We ran r2SCAN ΔSCF on r2SCAN+rVV10 geometries on a Nb atom (in Cl2Nb; bonded to 2 Cl, and to 3 Si of the surface) of reacted NbCl5 (split into Cl2Nb (on Si) and 3 × Cl (on Si)) on bare Si(100) in the p(2×2) buckled-dimer reconstruction (coverage 0.85 per nm²) (remark: not checked against measurements; other products may be lower; less sure, as electrons probably drifted into a level that the hole pulls down; less sure for a transition metal in a compound) and found that its Nb 3d5/2 BE shift from Nb with 5 bonded Cl neighbors in NbCl₅ vapor is -5.09 eV and its Nb 3d5/2 BE shift due to final-state effects, referenced to Nb with 5 bonded Cl neighbors in NbCl₅ vapor is -2.75 eV.
When a Nb atom (bonded to 5 Cl, and to O of the surface) of intact adsorbed NbCl5 on SiO₂ (amorphous, 4.1 surface OH per nm²) (coverage 0.69 per nm²) is calculated with PBEsol ΔSCF on r2SCAN+rVV10 geometries (remark: not checked against measurements; one small patch, and a learned potential made the glass; the surface is metastable, as it has a lower form; less sure for a transition metal in a compound), the Nb 3d5/2 BE shift from Nb with 5 bonded Cl neighbors in NbCl₅ vapor is -0.98 eV.